DFT results

Within Boltzmann equation in r²SCAN+U, Nd7Mn9O28 (Pm) (temperature: 300) (remark: without scattering by spins) is found to have an average lattice thermal conductivity at 300 K (r2SCAN+U) of 2.25 W/mK, a minimum over directions of the lattice thermal conductivity κl at 300 K from Boltzmann transport using r2SCAN with a Hubbard U correction of 1.99 W/mK and a ratio of maximum to minimum directional lattice thermal conductivity at 300 K from the Boltzmann transport equation with r2SCAN+U of 1.34. rhombohedral copper beryllium cobalt oxide CuBeCoO3 (R3m) (temperature: 300) was studied in Boltzmann equation in r²SCAN+U, where its average lattice thermal conductivity at 300 K (r2SCAN+U) equals 100.9 W/mK, its minimum over directions of the lattice thermal conductivity κl at 300 K from Boltzmann transport using r2SCAN with a Hubbard U correction equals 72.26 W/mK, its ratio of maximum to minimum directional lattice thermal conductivity at 300 K from the Boltzmann transport equation with r2SCAN+U equals 1.59, its mean relative phonon linewidth at 300 K (BTE, r2SCAN+U) equals 0.77 % and its κC/(κP + κC) at T = 300 K (r2SCAN+U phonon BTE) equals 0.07 %. Within Boltzmann equation in r²SCAN+U, triclinic Cu3 K2 O12 Se4 (P-1) (temperature: 300) (remark: without scattering by spins) is found to have an average lattice thermal conductivity at 300 K (r2SCAN+U) of 0.78 W/mK, a minimum over directions of the lattice thermal conductivity κl at 300 K from Boltzmann transport using r2SCAN with a Hubbard U correction of 0.49 W/mK and a ratio of maximum to minimum directional lattice thermal conductivity at 300 K from the Boltzmann transport equation with r2SCAN+U of 2.33. orthorhombic copper palladium oxide CuPdO2 (Pmna) (temperature: 300) was studied in Boltzmann equation in r²SCAN+U (remark: without scattering by spins), where its average lattice thermal conductivity at 300 K (r2SCAN+U) equals 60.0 W/mK, its minimum over directions of the lattice thermal conductivity κl at 300 K from Boltzmann transport using r2SCAN with a Hubbard U correction equals 58.40 W/mK and its ratio of maximum to minimum directional lattice thermal conductivity at 300 K from the Boltzmann transport equation with r2SCAN+U equals 1.08. orthorhombic lanthanum molybdenum oxide LaMoO3 (Pnma) (temperature: 300) was studied in Boltzmann equation in r²SCAN+U (remark: without scattering by spins), where its average lattice thermal conductivity at 300 K (r2SCAN+U) equals 5.44 W/mK, its minimum over directions of the lattice thermal conductivity κl at 300 K from Boltzmann transport using r2SCAN with a Hubbard U correction equals 5.14 W/mK and its ratio of maximum to minimum directional lattice thermal conductivity at 300 K from the Boltzmann transport equation with r2SCAN+U equals 1.11. orthorhombic iron fluoride Fe2F7 (Imma) (temperature: 300) was studied in Boltzmann equation in r²SCAN+U (remark: without scattering by spins), where its average lattice thermal conductivity at 300 K (r2SCAN+U) equals 1.78 W/mK, its minimum over directions of the lattice thermal conductivity κl at 300 K from Boltzmann transport using r2SCAN with a Hubbard U correction equals 0.79 W/mK and its ratio of maximum to minimum directional lattice thermal conductivity at 300 K from the Boltzmann transport equation with r2SCAN+U equals 3.37. Within Boltzmann equation in r²SCAN+U, rhombohedral chromium borate (R-3c) (temperature: 300) (remark: without scattering by spins) is found to have an average lattice thermal conductivity at 300 K (r2SCAN+U) of 49.5 W/mK, a minimum over directions of the lattice thermal conductivity κl at 300 K from Boltzmann transport using r2SCAN with a Hubbard U correction of 46.42 W/mK and a ratio of maximum to minimum directional lattice thermal conductivity at 300 K from the Boltzmann transport equation with r2SCAN+U of 1.10. CuTiO3 (P1) (temperature: 300) was studied in Boltzmann equation in r²SCAN+U (remark: without scattering by spins), where its average lattice thermal conductivity at 300 K (r2SCAN+U) equals 3.95 W/mK, its minimum over directions of the lattice thermal conductivity κl at 300 K from Boltzmann transport using r2SCAN with a Hubbard U correction equals 3.62 W/mK and its ratio of maximum to minimum directional lattice thermal conductivity at 300 K from the Boltzmann transport equation with r2SCAN+U equals 1.26. Within Boltzmann equation in r²SCAN+U, trigonal Ba10 Hg1 O24 Pt1 V6 (P3) (temperature: 300) is found to have an average lattice thermal conductivity at 300 K (r2SCAN+U) of 0.58 W/mK, a minimum over directions of the lattice thermal conductivity κl at 300 K from Boltzmann transport using r2SCAN with a Hubbard U correction of 0.53 W/mK, a ratio of maximum to minimum directional lattice thermal conductivity at 300 K from the Boltzmann transport equation with r2SCAN+U of 1.30, a mean relative phonon linewidth at 300 K (BTE, r2SCAN+U) of 6.34 % and a κC/(κP + κC) at T = 300 K (r2SCAN+U phonon BTE) of 53.04 %. Within Boltzmann equation in r²SCAN+U, tetragonal copper(II) gallate (I41/amd) (temperature: 300) (remark: without scattering by spins) is found to have an average lattice thermal conductivity at 300 K (r2SCAN+U) of 3.50 W/mK, a minimum over directions of the lattice thermal conductivity κl at 300 K from Boltzmann transport using r2SCAN with a Hubbard U correction of 3.02 W/mK and a ratio of maximum to minimum directional lattice thermal conductivity at 300 K from the Boltzmann transport equation with r2SCAN+U of 1.26. Within Boltzmann equation in r²SCAN+U, cubic zinc cobalt chromium oxide ZnCoCr4O8 (F-43m) (temperature: 300) (remark: without scattering by spins) is found to have an average lattice thermal conductivity at 300 K (r2SCAN+U) of 46.9 W/mK, a minimum over directions of the lattice thermal conductivity κl at 300 K from Boltzmann transport using r2SCAN with a Hubbard U correction of 46.88 W/mK and a ratio of maximum to minimum directional lattice thermal conductivity at 300 K from the Boltzmann transport equation with r2SCAN+U of 1.00. Ag4NiCo2MnO8 (P2/m) (temperature: 300) was studied in Boltzmann equation in r²SCAN+U (remark: without scattering by spins), where its average lattice thermal conductivity at 300 K (r2SCAN+U) equals 32.8 W/mK, its minimum over directions of the lattice thermal conductivity κl at 300 K from Boltzmann transport using r2SCAN with a Hubbard U correction equals 25.95 W/mK and its ratio of maximum to minimum directional lattice thermal conductivity at 300 K from the Boltzmann transport equation with r2SCAN+U equals 1.54.